{"compound": "L12 Pt3Ag", "space_group": "Pm-3m", "system": "As substituting for Ag, 1 in 8", "method": "optB88-vdW", "DOS near E_F (about ±0.4 eV) [states/eV per atom]": 0.847}
{"compound": "PdNiPt2Ge2", "space_group": "No. 115", "method": "r²SCAN", "DOS near E_F (about ±0.4 eV) [states/eV per atom]": 0.233, "alloy formation enthalpy from the P4/nmm parent compounds PtNiGe and PtPdGe [meV/atom]": 20.50}
{"compound": "ZnZrSc2", "space_group": "No. 123", "system": "neutral antisite Zr on the Zn sublattice, 32 atoms/cell", "method": "HSE", "DOS near E_F (about ±0.4 eV) [states/eV per atom]": 0.917}
{"compound": "Pd3SeSTe4", "space_group": "No. 8", "method": "GGA-PBEsol", "DOS near E_F (about ±0.4 eV) [states/eV per atom]": 0.466}